{"formula": "I4/mcm Mo2B(211) on I41/amd Sn(110)", "xc": "r²SCAN+rVV10", "interfacial work of separation [J m⁻²]": 2.69, "shortest interatomic distance across the interface [Å]": 2.39, "work function difference (film minus the substrate) [eV]": 0.20}
{"formula": "Pbam PbZrO3(001) on F-43m AlP(100)", "xc": "r²SCAN+rVV10", "interfacial work of separation [J m⁻²]": 1.76, "shortest interatomic distance across the interface [Å]": 1.76, "interfacial dipole energy [eV]": -2.09}